Calculated properties

[r2SCAN+rVV10] freestanding HfO₂ membrane with (001) faces and 3 cation layers, derived from the polar oIII polymorph (Pca2_1), polar direction c, 26 Å² surface cell with 1 F⁻ attached to the positive face and 1 O exchanged for F on the negative face (remark: not checked against measurements): mid-film polar off-centering as a proportion of bulk, measured along the bulk off-centering direction = 114 %, size of the in-plane polar shift between the cation and anion sublattices in the middle of the film = 0.052 Å, out-of-plane cation displacement relative to the anions at the slab centre (towards the positive face) = 0.326 Å
[r2SCAN+rVV10] a free-standing (111) film of 4 cation layers cut from polar orthorhombic (Pca21) Hf0.5Zr0.5O2, polar axis c, Hf and Zr in alternate planes, with 4 H2O taken up on each face and 1 × (H⁺ taken off on the positive face and H⁺ added on the negative face) per 45 Å² cell (remark: not checked against measurements): mid-film polar off-centering as a proportion of bulk, measured along the bulk off-centering direction = 109 %, size of the in-plane polar shift between the cation and anion sublattices in the middle of the film = 0.256 Å, out-of-plane cation displacement relative to the anions at the slab centre (towards the positive face) = 0.184 Å
[r2SCAN+rVV10] freestanding ZrO₂ membrane with (011) faces and 8 cation layers, derived from the polar oIII polymorph (Pca2_1), polar c axis, coverage of 1 HCl per 38 Å² on each face (remark: not checked against measurements; it may have no barrier to the lower form; only metastable): mid-film polar off-centering as a proportion of bulk, measured along the bulk off-centering direction = 62 %, size of the in-plane polar shift between the cation and anion sublattices in the middle of the film = 0.189 Å, out-of-plane cation displacement relative to the anions at the slab centre (towards the positive face) = 0.067 Å